Computed values

| crystal | symmetry | system | method | remark | result |
|---|---|---|---|---|---|
| one Xe atom on free-standing graphene with a ten-atom hole (two fused rings) whose 8 rim atoms each carry one H | - | at the transition state for passing through | r2SCAN+rVV10 | - | pore dilation, mean in-plane movement of the nearest C atoms away from the guest 0.11 Å |
| Ti-doped polar orthorhombic HfO2 (Pca2₁) with Ti on 6.25% of cation sites | - | (001) thin film, 0% epitaxial strain, one Hf30Ti2O64 SQS supercell, lowest unconstrained path found for ferroelectric switching of 32 f.u. | r2SCAN+rVV10 | - | volume per cation at the transition state 32.89 Å3; theoretical energy gap (at the transition state) 3.40 eV |
| monoclinic HfO2 | P21/c | Ti on Hf's site next to a vacancy of O, on the O site with 3 Hf neighbours at a mean 2.08 Å, net spin 1 μB at charge +1 and 2 μB at charge 0 | DD-r2SCAN | such values missed their lab check | structural relaxation energy of the q = +1 state from the atomic positions of the q = 0 state 1.10 eV; electron–phonon coupling strength (Huang–Rhys factor) in charge state +1, from the geometry of charge state 0 30; effective mode energy in charge state +1, one-dimensional +1/0 configuration coordinate 30 meV; structural relaxation energy of the q = 0 state from the atomic positions of the q = +1 state 1.10 eV; electron–phonon coupling strength (Huang–Rhys factor) in charge state 0, from the geometry of charge state +1 30; effective mode energy in charge state 0, one-dimensional +1/0 configuration coordinate 30 meV |
| H-terminated Si(110) (apart from the reaction site) | - | band of the antisymmetric Si-Cl stretch of Cl bonded to Si (one mode per cell) at the reacting site after the step SiHCl3(g) → SiHCl2* + Cl* (at two bonded surface atoms (bare Ge and bare Ge)), lateral cell size 1.3 nm² | DFT-PBEsol | not checked against measurements; the product may have lower forms; rough, from few k-points | IR band intensity per simulation cell (sum over both field directions parallel to the surface) 130 km/mol |
| ruthenium | P6_3/mmc | brittle cleavage on a (0001) plane containing an interstitial hydrogen layer, 7.9 H atoms/nm² (1 per 2 primitive surface cells), charge-neutral supercell, cleaved between atomic layers 2.13 Å apart | DFT-r2SCAN | - | normal traction Tn at rigid opening δ = 2.2 Å 4.81 GPa |
| a shorted capacitor of tetragonal (P4mm) PbZr0.5Ti0.5O3 (001) between Co-ended CoAl(001) electrodes | - | 16 cation planes thick, ending in (Zr,Ti)O2 below and PbO above, ordered alloy, CsCl-type CoAl strained to fit the film, abrupt single-domain model, polarized toward the top interface | PBEsol on r2SCAN+rVV10 geometries | the same calculation in HSE06 missed its lab check; sensitive to spin | Φn (P pointing away from the interface) 1.14 eV; conduction-band offset from the electrode Fermi level (P toward the interface) 0.30 eV; Schottky barrier for holes ΦBp (P away from the contact) 1.27 eV; φBp at the interface where P points from the film into the electrode 2.11 eV |
| h-boron nitride | P6_3/mmc | C–Be defect pair (CN–BeB), at the measured lattice, charge +1, spin 1/2, about Cs symmetry, nucleus: N with 3 B at 1.44 to 1.45 Å, 2.48 Å from the atom with the most spin, mean of 2 alike | DD-PBE0 on HSE06 geometries | - | isotropic ¹⁴N hfcc 3.66 MHz; ¹⁴N anisotropic hyperfine constant b (A∥ = a + 2b) 1.57 MHz; quadrupolar coupling constant CQ for nitrogen-14 -0.20 MHz; site spin magnetisation (Voronoi-cell integration) 0.026 electrons |
| amorphous ZrSiO4 | - | one H2 molecule, at one cell's bottleneck, in a ring of 2 Zr, 3 Si and 5 O atoms, centred 1.96 Å from the nearest atom of the undisturbed glass, closest contact H to O 2.12 Å | r2SCAN+rVV10 | not checked against measurements; a learned potential made the glass | permeation energy barrier ΔE_perm (top of the easiest pathway through the glass, with the free gas as zero) 0.83 eV; diffusion energy barrier ΔE_diff (top of the easiest pathway through the glass, with the lowest-energy site as zero) 0.92 eV; zero-point contribution to the permeation barrier 0.18 eV |
| an extra Li atom in amorphous Ta4N | - | relaxed from the largest voids, mean over sites | RPBE on r2SCAN geometries | not checked against measurements; a learned potential made the glass | heat of solution relative to bulk Li 0.39 eV |
| α-cristobalite SiO2(101) with 4.9 single silanols per nm² | - | band of the bend of CH bonded to two C and Hf (the 5th highest in wavenumber of 6 such; 4 modes per cell) at the reacting site after the step O-H* + HfCp2Me2 → O-Hf(C5H5)2Me* + CH4, 1.6 nm² cell | rev-vdW-DF2 | not checked against measurements; the product may have lower forms | infrared intensity per cell for polarization perpendicular to the surface 31 km/mol |
| bare (0001)-oriented β-Si3N4 surface | - | N atom (in C11H22HfN3; bonded to 2 C and Hf) of reacted HfCp(NMe2)3 (split into C11H22HfN3 (on N and Si) and H (on N)), adsorption density 0.67 nm⁻² | r2SCAN on r2SCAN+rVV10 geometries | the surface is metastable, as it has a lower form; other products may be lower | atoms-in-molecules (AIM) charge on N in the ground state -1.25 e; Bader charge on core-ionised N, counting the hole's positive charge -1.18 e; change in adsorbate Bader electron population from the ground state to the core-hole state (overestimates electron transfer) 0.19 |
| titanium nitride | Fm-3m | C hopping between interstitial positions, resting state: C_N + kicked-out N | PBEsol + harmonic transition-state theory on rescaled r2SCAN geometries and vibrations | not checked against measurements; a lower path may have been missed; most of the impurity would be trapped at vacancies, so a measured diffusivity would be lower | log10 of the diffusion coefficient in m²/s at 100 °C -27.5; log10 of the diffusion coefficient in m²/s at 400 °C -18.3; log10 of the diffusion coefficient in m²/s at 800 °C -14.1; Arrhenius activation energy Ea of diffusion at 400 °C 1.52 eV; base-10 logarithm of the Arrhenius prefactor for diffusion in m²/s at 400 °C -6.9 |
| antipolar Pbca phase of HfO2 with 1.56% of anion sites occupied by C and 1.56% of O sites left vacant for charge compensation | - | Hf32CO62 supercell, cell shape and volume relaxed to zero stress | r2SCAN+rVV10 | - | Bader charge of Hf (average) 2.71 e; Bader charge of O (average) -1.37 e; Bader charge of C (average) -1.97 e |
| SiH3Cl* → SiH3* + Cl* on NbSi2(10-12), Si-terminated, 7.8 CH3O nm⁻² precoverage | - | simulation cell of 1.53 nm² in the surface plane | harmonic transition-state theory on RPBE//rev-vdW-DF2 | the saddle has no imaginary mode on a rigid slab; the surface itself rearranges; the layer rearranges into a higher form than its reference, and a lower one may exist; the barrier may be too low, as DFT didn't follow the whole path | log10(sr) at 300 °C, with sr the reactive sticking coefficient without blocking by the layer -31.9 |
| the gas-phase protolysis Al(CH3CH(CH3)O)(CH3)(NH2) + NH3 → Al(CH3CH(CH3)O)(NH2)2 + CH4 | - | - | PW6B95-D3(BJ)//ωB97X-D3(BJ) | the same calculation in ωB97M-V missed its lab check on activation energies | Δ‡H at 298 K (singlet PES, referenced to separated reactants) 37.5 kJ/mol |
| amorphous In-Ga-Zn oxide (In:Ga:Zn = 3:2:1) | - | O atom (bonded to 3 In and 1 Ga at 1.92 to 2.24 Å), defect-free, quenched sample 5 | r2SCAN with semicore states | such values missed their lab check; a learned potential made the glass | ¹⁷O C_Q -1.50 MHz |
| bare W(110) surface | - | band of the bend of CH bonded to two C and Ru (mixed with the C-C stretch of CH bonded to two C and Ru; the highest in wavenumber of 6 such; 2 modes per cell) at the reacting site after the step RuCp2 → Ru(C5H5)* + C5H5*, lateral cell size 1.1 nm² | rev-vdW-DF2 | such values missed their lab check in r2SCAN+rVV10; the product may have lower forms | intensity-weighted band centre (harmonic) 1408 1/cm |
| beta-gallium oxide | C2/m | Ti–Be defect pair (TiGa–BeGa), charge +1, spin 1/2, on the Ga site with 4 O at a mean 1.84 Å and the Ga site with 6 O at a mean 2.00 Å, about Cs symmetry, nucleus: O with 1 Be at 1.92 Å and 2 Ga at 2.10 Å, with the most spin | DFT-HSE06 | - | atomic p spin population ρp (PAW sphere) 0.722 electrons |
| rock-salt-structured MgO with Mg-site Be substitution (4 in 16 f.u.) | - | one SQS, (111)-oriented film, in-plane lattice fixed to that of TiN, space group P1, pseudocubic a ≤ b ≤ c | DFT-PBEsol | not checked against measurements; for one orientation of the dopants; the film keeps a shear from its dopants' order; includes local shifts around the defects | polarization P from ionic displacements and formal charges 51.6 μC/cm² |
| reaction MoO2(acac)2* → MoO(acac)2* + O* on Mo(110) precovered with 5.7 CH3 per nm² | - | 1.75 nm² cell, acac: acetylacetonate | RPBE//rev-vdW-DF2 | no saddle, and the path may rise further | ΔE_max of the proposed path vs. adsorbed reactant 0.36 eV; apparent barrier along the proposed path, referenced to the gas-phase reactant 0.21 eV |
| non-crystalline In–Ga–Zn oxide with [In]:[Ga]:[Zn] = 1:1:2 | - | O atom (bonded to 1 In, 1 Ga and 1 Zn at 1.83 to 2.18 Å), undefected host, quenched structure no. 8 | LAK on r2SCAN geometries | such values missed their lab check; a learned potential made the glass | ¹⁷O C_Q 2.99 MHz |
| O dangling bond (backed by two Hf) near the interface of amorphous HfO2 on monolayer WSe2 | - | 1.2 Å into the amorphous HfO2 from interface 2, total charge 0, reaction: O-H + H′2 → O-H′ + HH′ | RPBE | one path at one site in one model; an end point may not be fully relaxed; more than one step, with one saddle converged; not checked against measurements | relative energy of the transition structure (zero: neutral passivated defect alone + gaseous H2) 1.73 eV |
| In–N bond cleavage in In(OH)2(H2O)-NHIn(OH)2(H2O) (a cluster model of InN) by OH⁻ in aqueous solution | - | 1 M etchant, +3 explicit H2O, hydrolytic cleavage | PBE0-D3(BJ)/SMD//B3LYP-D4 | this method missed its lab check; includes the metal's uptake of water; the metal may hold too few waters; forms with a further bridge, which can be much lower, were left out | ΔG(TS) relative to separated reactants (In–N bond breaking, H transfer, 25 °C) 19.1 kJ/mol |
| hydrogenated amorphous carbon (a-C:H) with 36% H (modelled as C96H54) | - | reaction C=C + NH3 → C(NH2)-CH of one molecule with one C=C bond, at one 1.35 Å bond picked as typical, with the attacked C bonded to 3 C, and the double bond's other C to 1 H and 2 C at angles of 120° and 124° to the bond | transition-state theory on r2SCAN+rVV10 | not checked against measurements; the glass is a bond-switching model; no tunnelling or back reaction | log10 of the frequency factor in s⁻¹ at 25 °C, zero-point term included 10.2; log10 rate coefficient (s⁻¹, molecule already at the bond, 400 °C) -19.0; reaction rate per bond at 400 °C in equilibrium with a gas reservoir at 1 bar (log10 of the value in s⁻¹) -21.2; log10 of the frequency factor in s⁻¹ at 400 °C, zero-point term included 9.7; log10 rate coefficient (s⁻¹, molecule already at the bond, 900 °C) -7.0; reaction rate per bond at 900 °C in equilibrium with a gas reservoir at 1 bar (log10 of the value in s⁻¹) -10.2 |
| interstitial N at the coincidence interface of Si-terminated CoSi2(111) with N-terminated wurtzite AlN(000-1) | - | areal solute density 1/1.10 nm⁻², commensurate 9:13 surface cells, θ = 13.9°, ε(AlN) = 0.7%, 0.7% | DFT-r2SCAN | this method missed its lab check; an idealized interface, with no sites tried inside the AlN; the conductor would break within itself first; includes a transfer of charge that parted faces wouldn't have | effect of solute on work of separation, per solute atom, Rice-Wang (positive = cohesion-enhancing, negative = embrittling), AlN-side fracture surface carrying the solute 1.05 eV; change in Griffith work of interfacial separation due to the solute, per unit area, solute on the AlN free surface after cleavage 0.15 J/m^2 |
| ordered Hf0.5Zr0.5O2 | Pc | Ta–Sc defect pair (TaHf–ScHf), polar orthorhombic phase, Hf and Zr in alternate (001) planes, charge -1, spin 1/2, about C1 symmetry, nucleus: Hf with 7 O at 2.04 to 2.27 Å, 3.79 Å from the atom with the most spin | r2SCAN on HSE06 geometries | - | site spin magnetisation (Voronoi-cell integration) 0.006 electrons |
| amorphous oxide of In and Zn in the atomic ratio 1:1 | - | O atom (bonded to 1 In and 4 Zn; 3.49 Å from the defect) at interstitial H (charge -1; as H on metal; nearest metals Zn at 1.6 Å, Zn at 1.7 Å, In at 3.3 Å, Zn at 3.5 Å and In at 3.6 Å) | HSE06 on r2SCAN geometries | such values missed their lab check; a learned potential made the glass; usually not the lowest form at this charge | ¹⁷O C_Q -1.51 MHz |
| reaction Rh(CH2CHCHCH2)(Cp)* → Rh(cyclo[CCHCHCHCH])(CH2CHCHCH2)* + H* on Rh(111) precovered with 7.6 CO per nm² | - | simulation cell of 1.57 nm² in the surface plane | rev-vdW-DF2 | this method missed its lab check on clean surfaces' barriers; the barrier may be too low, as DFT didn't follow the whole path | apparent activation barrier, referenced to the gas-phase reactant -1.76 eV; ΔΔE_TS (covered − clean, each vs. gas phase) 0.54 eV |
| Ni2Al3 | P-3m1 | freestanding 1.11-nm-thick (10-10)-oriented thin film, conduction along [0001] at 300 K, 10 layers of atoms, each face ending in aluminum | RPBE on rescaled r2SCAN geometries | not checked against measurements | G_ball/W (ΔEF = -0.2 eV) 4.89 G₀/nm; G_ball/W (ΔEF = -0.1 eV) 4.36 G₀/nm; G_ball/W (ΔEF = +0.1 eV) 5.39 G₀/nm; G_ball/W (ΔEF = +0.2 eV) 5.94 G₀/nm |
| gas-phase proton-transfer reaction Ta(OH)Br4 + H2O → Ta(OH)2Br3 + HBr | - | - | transition-state theory with Eckart tunneling on ωB97M-V//ωB97X-D3(BJ) | this method missed its lab check on rates | log10 of the per-collision reaction probability at 100 °C in the high-pressure limit -4.9; log10 of the per-collision reaction probability at 200 °C in the high-pressure limit -4.9; log10 of the per-collision reaction probability at 300 °C in the high-pressure limit -4.8; log10 of the per-collision reaction probability at 400 °C in the high-pressure limit -4.7 |
| 4H-silicon carbide | P6_3mc | complex formed by a vanadium-on-Si substitution and a S-on-C substitution, 4H polytype, charge 0, spin 3/2, on the quasi-cubic site of C and the quasi-cubic site of Si, about Cs symmetry, nucleus: Si with 4 C at 1.81 to 1.91 Å, 3.2 Å from the atom with the most spin, mean of 2 alike | PBEsol on HSE06 geometries | the isotropic part lacks core polarization | isotropic HFCC of ²⁹Si -19.6 MHz; anisotropic HF interaction constant b for ²⁹Si (defined by A∥ = a + 2b) -0.38 MHz |
| rupture of the Si–N linkage of the Si(NH2)2-NH moiety in a ring-shaped silicon nitride model cluster, Si(NH2)2NH(SiH2NH)3, by H3PO4 in water | - | 3 additional explicit H₂O, etchant at 1 mol L⁻¹, associative reaction path | ωB97M-V/SMD//B3LYP-D4 | this method missed its lab check | ΔE_elec of the reactant complex vs. separated reactants -94.4 kJ/mol; TS1 electronic energy relative to the free reactants (Si-O bond forms) -61.2 kJ/mol; ΔE_elec of the first intermediate (adduct) vs. separated reactants -113.9 kJ/mol; second-step (H transfer) transition-state electronic energy relative to the reactants at infinite separation -107.5 kJ/mol; electronic energy of the second intermediate (adduct) relative to the isolated reactants -134.2 kJ/mol; ΔEel of the Si–N bond-breaking transition state TS3 vs. separated reactants -104.6 kJ/mol |